## monoclinic Nd₂AlTiO₅N in P2₁/m
r2SCAN+rVV10 results
elastic shear modulus: 123 GPa
tensile modulus: 309 GPa

## orthorhombic BiIrSe₃ in Pnma
r2SCAN+rVV10 results
elastic shear modulus: 33 GPa
tensile modulus: 84 GPa

## tetragonal SiP in P4₂/m
DFT-r2SCAN results
elastic shear modulus: 26 GPa
tensile modulus: 62 GPa

## Mg2HfTiN4 in R-3m
DFT-r2SCAN results
elastic shear modulus: 153 GPa
tensile modulus: 368 GPa